Simulation summary

1. hydrogen transfer from adsorbed BH2N(C(CH3)(NCH3))(CH3) to the Ni(111) surface leaving adsorbed BHN(C(CH3)(NCH3))(CH3): harmonic transition-state theory on r2SCAN+rVV10//rev-vdW-DF2 (remark: the same calculation in rev-vdW-DF2 missed its lab check on barriers) log10 k_f(200 °C) in s⁻¹ 10.5, log10 k_f(300 °C) in s⁻¹ 11.1, log10 k_f(400 °C) in s⁻¹ 11.5, log10 of the reverse rate constant in s⁻¹ at 300 °C, per site at unit coverages 10.8, reactive sticking coefficient at 300 °C (log10) 0.0
2. elementary step SiCl4* → SiCl3* + Cl* on the Si-terminated (210) surface of TiSi (cell with b < c < a): harmonic transition-state theory on r2SCAN+rVV10//rev-vdW-DF2 (remark: the same calculation in rev-vdW-DF2 missed its lab check on barriers) log10 k_f(200 °C) in s⁻¹ 8.0, log10 k_f(300 °C) in s⁻¹ 8.8, log10 k_f(400 °C) in s⁻¹ 9.3, log10 of the reverse rate constant in s⁻¹ at 300 °C, per site at unit coverages -5.1, reactive sticking coefficient at 300 °C (log10) -2.3
3. the reaction tmm* → CH2C(CH)CH2* + H* on N-terminated ε-TaN(10-11), tmm: trimethylenemethane: harmonic transition-state theory on rev-vdW-DF2 (remark: this method missed its lab check on barriers) log10 k_f(200 °C) in s⁻¹ 4.7, log10 k_f(300 °C) in s⁻¹ 6.1, log10 k_f(400 °C) in s⁻¹ 7.1, log10 of the reverse rate constant in s⁻¹ at 300 °C, per site at unit coverages 3.0
4. loss of one Cl atom from adsorbed Al(C2H5)2Cl to the surface, forming Al(C2H5)2* and Cl*, on Al-terminated Al3Ta(110): harmonic transition-state theory on r2SCAN+rVV10//rev-vdW-DF2 (remark: the same calculation in rev-vdW-DF2 missed its lab check on barriers) log10 k_f(200 °C) in s⁻¹ 7.0, log10 k_f(300 °C) in s⁻¹ 8.1, log10 k_f(400 °C) in s⁻¹ 8.8, log10 of the reverse rate constant in s⁻¹ at 300 °C, per site at unit coverages 11.9, reactive sticking coefficient at 300 °C (log10) 0.0
5. bond-breaking step that turns adsorbed AlI3 into adsorbed AlI2 plus iodine adatom on Al/Sc-terminated Al3Sc(111): harmonic transition-state theory on r2SCAN+rVV10//rev-vdW-DF2 (remark: the same calculation in rev-vdW-DF2 missed its lab check on barriers) log10 k_f(200 °C) in s⁻¹ 10.4, log10 k_f(300 °C) in s⁻¹ 10.7, log10 k_f(400 °C) in s⁻¹ 11.0, log10 of the reverse rate constant in s⁻¹ at 300 °C, per site at unit coverages 9.9, reactive sticking coefficient at 300 °C (log10) 0.0
6. *WO2Br2 → *WO2Br + *Br over W(110): harmonic transition-state theory on optB88-vdW//rev-vdW-DF2 (remark: the same calculation in rev-vdW-DF2 missed its lab check on barriers; a bond is so stretched that an adsorbate may be little more than its pieces) log10 k_f(200 °C) in s⁻¹ 9.5, log10 k_f(300 °C) in s⁻¹ 10.1, log10 k_f(400 °C) in s⁻¹ 10.5
7. *SiHF3 → *SiF3 + *H over Mo(110): harmonic transition-state theory on optB88-vdW//rev-vdW-DF2 (remark: the same calculation in rev-vdW-DF2 missed its lab check on barriers; it probably has a faster way to split; no saddle, as the path falls straight to the products) log10 k_f(200 °C) in s⁻¹ 12.2, log10 k_f(300 °C) in s⁻¹ 12.2, log10 k_f(400 °C) in s⁻¹ 12.2, log10 of the reverse rate constant in s⁻¹ at 300 °C, per site at unit coverages -0.2, reactive sticking coefficient at 300 °C (log10) -0.8
8. the reaction Si(CH3)2(OH)* → Si(CH3)(OH)* + CH3* on Ru(0001): harmonic transition-state theory on optB88-vdW//rev-vdW-DF2 (remark: the same calculation in rev-vdW-DF2 missed its lab check on barriers) log10 k_f(200 °C) in s⁻¹ 9.6, log10 k_f(300 °C) in s⁻¹ 10.1, log10 k_f(400 °C) in s⁻¹ 10.5, log10 of the reverse rate constant in s⁻¹ at 300 °C, per site at unit coverages 7.0